Computed values

- monoclinic Y2TeO6 (P21/c, #14): r2SCAN hull distance 67 meV/atom, atomization energy per atom 5.78 eV per atom, density ρ 5.32 g/cm^3, formation energy with SOC -2.714 eV per atom
- orthorhombic Li7Sr2CuN4 (Imm2, #44): r²SCAN shifted to the HSE06 gap refractive index n (λ → ∞) 2.39, high-frequency dielectric constant 5.70, optical constant n at 589 nm 2.56, long-wavelength birefringence 0.307, Δn(589 nm) 0.150, direct absorption edge (α = 1 μm⁻¹) 1.58 eV
- monoclinic Ca4Ir8P7 (P21/m, #11): r2SCAN Ca 3d partial density of states at the Fermi level per eV per Ca atom 0.31, Ir 5d partial density of states at the Fermi level per eV per Ir atom 0.43, P 3p partial density of states at the Fermi level per eV per P atom 0.27
- NiRhZnSn (F-43m), 119Sn Mössbauer spectrum: r2SCAN Sn Mössbauer shift δ (w.r.t. CaSnO3 or SnO2) 1.24 mm/s, Sn quadrupole splitting 0.00 mm/s
- rhombohedral Rb3Y3NpO8 (R-3m, #166): r²SCAN+U J_s 0.13 T
- triclinic CsSbH2Br8 (P-1, #2): r²SCAN+rVV10 zz component of the Cs electric-field-gradient tensor in its principal axis system -6.96 ×10²¹ V/m², (V_xx − V_yy)/V_zz at the Cs site 0.65, size of the Cs NMR quadrupolar coupling C_Q 0.578 MHz, highest NQR transition frequency for Cs 0.118 MHz, zz component of the Sb electric-field-gradient tensor in its principal axis system -2.38 ×10²¹ V/m², (V_xx − V_yy)/V_zz at the Sb site 0.54
- monoclinic Tl3AcSc2Te6 (C2/m, #12): r²SCAN+rVV10 zz component of the Sc electric-field-gradient tensor in its principal axis system 0.49 ×10²¹ V/m², (V_xx − V_yy)/V_zz at the Sc site 0.74, size of the Sc NMR quadrupolar coupling C_Q 2.58 MHz, highest NQR transition frequency for Sc 0.521 MHz, zz component of the Ac electric-field-gradient tensor in its principal axis system 7.09 ×10²¹ V/m², (V_xx − V_yy)/V_zz at the Ac site 0.62
- monoclinic La3Cu4Ga7 (C2/m, #12): r2SCAN average partial charge on lanthanum by Bader partitioning 1.42 e, average partial charge on copper by Bader partitioning -0.39 e, average partial charge on gallium by Bader partitioning -0.38 e
- Sc4PtCu3 (P4/mmm): r2SCAN heat of formation -0.55 eV per atom
- tetragonal Rh2Al3 (I4/mmm, #139): r2SCAN (remark: elastically unstable) elastic stiffness C11 147 GPa, elastic stiffness C12 259 GPa, elastic stiffness C13 137 GPa, elastic stiffness C33 278 GPa, elastic stiffness C44 104 GPa, elastic stiffness C66 102 GPa
- IrPdBi6 (R-3), 193Ir Mössbauer spectrum: r²SCAN+rVV10 isomeric shift of iridium referred to Ir metal -0.33 mm/s
- Nb2Pd9In (P4/mmm): r2SCAN magnetic moment per atom 0.04 Bohr magnetons per atom
- triclinic Cu2U3O8(CO3)2(OH)2·4H2O (P-1, #2): r²SCAN+U+rVV10 heat of formation -1.85 eV per atom
- orthorhombic Ca2SnSe4 (Pbam, #55): r²SCAN+rVV10 shifted to the HSE06 gap RI at 589 nm (along a) 3.10, refractive index for 589 nm light polarised parallel to the b-axis 3.27, n_c(589 nm) 3.08
- hexagonal Hf6Sn2Si (P-62m, #189): r2SCAN avg. Bader vol. (Hf) 17.8 Å³, avg. Bader vol. (Sn) 29.3 Å³, avg. Bader vol. (Si) 23.2 Å³
- triclinic Er2MnC4 (P-1, #2): r2SCAN avg. Bader vol. (Er) 14.0 Å³, avg. Bader vol. (Mn) 11.4 Å³, avg. Bader vol. (C) 12.6 Å³
- NH4CdCl3-type SrHfSe3: r²SCAN+rVV10 heat of formation -1.88 eV per atom
- orthorhombic SrPb2NpO8 (Cmmm, #65): r²SCAN shifted to the HSE06 gap refractive index n (λ → ∞) 2.18, high-frequency dielectric constant 4.77, optical constant n at 589 nm 2.30, long-wavelength birefringence 0.177, Δn(589 nm) 0.196, direct absorption edge (α = 1 μm⁻¹) 2.57 eV
- orthorhombic Ba4BiSbO (Cmcm, #63): r²SCAN+rVV10 elastic stiffness C44 18.5 GPa, elastic stiffness C55 26.7 GPa, elastic stiffness C66 18.9 GPa
- LaY2RhAl3Si2 (Amm2): r2SCAN Rh–Al nearest-neighbor distance 2.62 Å, Al–Si nearest-neighbor distance 2.68 Å, Y–Rh nearest-neighbor distance 2.86 Å, La–Rh nearest-neighbor distance 2.97 Å
- NdRuSi (P4/nmm): r2SCAN heat of formation -0.83 eV per atom
- monoclinic PdGeO4 (C2/m, #12): r²SCAN+rVV10 hull distance 95 meV/atom, atomization energy per atom 4.43 eV per atom, density ρ 6.10 g/cm^3
- hexagonal V4GaSnN2 (P-6m2, #187): r2SCAN D(E_F) 0.51 per eV per atom
- trigonal La2GdO3 (P-3m1, #164): r2SCAN K_0 135 GPa
- tetragonal Mn6FeZnN2 (P4/mmm, #123): r2SCAN D(E_F) 0.41 per eV per atom
- SrAu10Ge2 (Fmmm): r2SCAN ε_1 at 633 nm -15, dielectric loss factor ε″ at 633 nm wavelength 18
- tetragonal NbIn (I4/mmm, #139): r2SCAN interband contribution to ε_2 at 3 eV 23, interband contribution to ε_2 at 5 eV 10
- triclinic Ta2VF12 (P-1, #2): r²SCAN+U+rVV10 Curie–Weiss θ 0.31 K
- tetragonal Cs2VCl5F (I4mm, #107): r²SCAN+U+rVV10 zz component of the Cs electric-field-gradient tensor in its principal axis system 4.09 ×10²¹ V/m², (V_xx − V_yy)/V_zz at the Cs site 0.61, size of the Cs NMR quadrupolar coupling C_Q 0.340 MHz, highest NQR transition frequency for Cs 0.070 MHz, zz component of the V electric-field-gradient tensor in its principal axis system 5.03 ×10²¹ V/m², (V_xx − V_yy)/V_zz at the V site 0.00
- orthorhombic MnPd2O6 (Pnnm, #58): r²SCAN shifted to the HSE06 gap refractive index n (λ → ∞) 3.46, high-frequency dielectric constant 12.0, optical constant n at 589 nm 3.96, long-wavelength birefringence 0.122, Δn(589 nm) 0.334, direct absorption edge (α = 1 μm⁻¹) 1.61 eV
- tetragonal CaY3Ag4 (P4/mmm, #123): r2SCAN average interband contribution to Im(ε) in the 800–2500 nm range 24
- Y2Zr2O5S2 (I4/mmm): HSE06 calculated VBM–CBM gap 3.38 eV